{"compound": "amorphous InGaZnO4 of low density (5.24 g/cm³)", "system": "O atom (bonded to 1 Ga and 3 Zn at 1.90 to 2.00 Å), defect-free, quenched sample 4", "method": "r2SCAN with semicore states", "remark": "such values missed their lab check; a learned potential made the glass", "NQCC C_Q for ¹⁷O [MHz]": 1.61}
{"compound": "bilayer of α-In2Se3-type In2S3 (fourfold side down) in AbBcA CaAbC stacking", "system": "anion positions in capital letters, lowest atomic plane first", "method": "LDA", "remark": "not checked against measurements; rough, as the gap is nearly or fully closed; a layer's own planes slip at some shifts, so it may keep its form only by symmetry", "energy relative to AbBcA BcCaB stacking [meV per unit cell]": 2.53, "vertical separation between the closest atomic planes of neighboring layers [Å]": 2.845, "dipole potential step (upper vacuum relative to lower vacuum) [mV]": -2728.2, "rigid-layer shear mode frequency [cm^-1]": 15.0, "ω_LBM (rigid layers) [cm^-1]": 27.9}
{"compound": "transition state of the gas-phase reaction Hf(CH3O)3Cp + Si(NH2)4 → Hf(CH3O)2(NH2)Cp + Si(NH2)3(OCH3)", "system": "singlet path, step 1 of 2; second reactant: a molecular model of an amino group; surface modeled: silicon nitride", "method": "ωB97X-D3(BJ)", "remark": "another of the model's groups binds in the highest saddle, which may lie too low", "Si-O bond distance (bond that forms during the reaction) [Å]": 1.96, "MBO(Si–O) for the bond formed during the reaction": 0.54}
{"compound": "zinc-blende Si₀.₅Ge₀.₅", "system": "hydrogen interstitial (Hᵢ), an ordered alloy, charge 0, spin 1/2, about C3v symmetry, nucleus: Ge with 4 Si at 2.40 to 2.42 Å, 4.0 Å from the atom with the most spin, mean of 3 alike", "method": "HSE06", "remark": "this charge is never the stable one; probably depends on the cell's size; sensitive to the k-mesh", "Voronoi spin population of the atom [electrons]": 0.026, "s-orbital spin population in the atom's PAW sphere [electrons]": 0.001, "p-projected spin magnetization within the atom's PAW sphere [electrons]": 0.016, "d contribution to the site's PAW-sphere spin magnetisation [electrons]": 0.001}
{"compound": "oxidation of the Ge–Si bond in Ge(SiH₃)(OH)₂-SiH₃ (a cluster model of SiGe) by aqueous H₂O₂ in the presence of H₃O⁺", "system": "3 extra waters included explicitly, relative to the preassociated etchant at 1 M, multistep oxidation path", "method": "r2SCAN-D4/SMD//B3LYP-D4", "remark": "this method missed its lab check; the change with temperature is unreliable; ωB97M-V's barriers for Ge and SiGe are far above those from measured etch rates", "log₁₀(k_TST/s⁻¹) per bond (80 °C, [preassociated etchant] = 1 M)": -0.6}
{"compound": "Si₃N₄(0001) (β phase, NH₂: 6.0 nm⁻², NH: 6.0 nm⁻²)", "system": "Hf atom (in HfI3; bonded to 3 I, and to 4 N of the surface) of the adsorbed product of the step N-H* + HfI4 → N-HfI3* + HI, θ = 0.67 nm⁻²", "method": "r2SCAN on r2SCAN+rVV10 geometries", "remark": "the product may have lower forms", "Bader charge on Hf in the ground state [e]": 2.31, "final-state Bader charge of Hf, including the core-hole charge [e]": 2.16, "increase in the adsorbate's Bader electron population with the core hole (an overestimate of the charge transfer)": 0.53}
{"compound": "a (100) superlattice of rutile TiO2 and ZrO2", "system": "3 and 3 cation planes in turn, stress-free, space group P2, the ideal rutile cell's axes", "method": "r2SCAN+rVV10", "remark": "not checked against measurements", "cell parameter a [Å]": 4.724, "cell parameter along the b axis [Å]": 4.697, "lattice parameter c [Å]": 3.152, "V/Z [Å³]": 34.97, "largest deviation of α, β or γ from 90° [deg]": 0.5}
{"compound": "Σ21 (4-21)[11-2] symmetric tilt grain boundary in CsCl-type RuAl", "method": "r²SCAN", "remark": "not checked against measurements", "γGB [J m⁻²]": 1.715, "ΔV/A [Å]": 0.39}
{"compound": "gaseous RhO⁻", "system": "triplet, anion of: rhodium monoxide", "method": "B2GP-PLYP-D3(BJ)//ωB97X-D3(BJ)", "remark": "the singlet is spin-contaminated, so the true gap is probably about twice this", "ΔE_elec(singlet − triplet) [eV]": 0.31}
{"compound": "a free-standing (111) film of 5 cation layers cut from polar orthorhombic (Pca21) ZrO2", "system": "polar axis c, with 1 × (OH⁻ added on the positive face and H⁺ added on the negative face) per 46 Å² cell", "method": "one-shot HSE06 on r2SCAN+rVV10 orbitals and geometries", "remark": "not checked against measurements; sensitive to the arrangement of H; the k-mesh can miss a band edge", "ionization potential E_vac − E_VBM at the positively polarized surface [eV]": 7.28, "ionization energy (IE) at the face with negative polarization charge [eV]": 6.90, "electron affinity (positive polarization face) [eV]": 1.96, "EA (negative polar face) [eV]": 1.57, "calculated bandgap energy (counting any surface states) [eV]": 5.32}
{"compound": "the reaction Ru(C2H5)Cp(CO)2* + O* → Ru(C2H5)Cp(CO)* + CO2* on Ru(10-15)", "method": "harmonic transition-state theory on optB88-vdW//rev-vdW-DF2", "remark": "the same calculation in rev-vdW-DF2 missed its lab check on barriers; a lower path, on which other bonds change too, may exist; a much lower path may exist", "log10(kf/s⁻¹) at 200 °C, per site at unit coverages": -9.4, "log10(kf/s⁻¹) at 300 °C, per site at unit coverages": -5.4, "log10(kf/s⁻¹) at 400 °C, per site at unit coverages": -2.6, "log10 kb (s⁻¹ per site, unit coverages) at 300 °C": -11.9}
{"compound": "SiH₂F₂* dissociation to SiHF₂* + H* at the (321) surface of molybdenum", "method": "rev-vdW-DF2", "remark": "it probably has a faster way to split", "length of the breaking Si-H bond in the transition state [Å]": 1.86, "ν_imag of the transition state (magnitude, slab frozen) [cm^-1]": 175, "net adsorbate charge at the transition state from Bader analysis [e]": -0.75, "ZPVE correction to the forward barrier height [eV]": -0.04}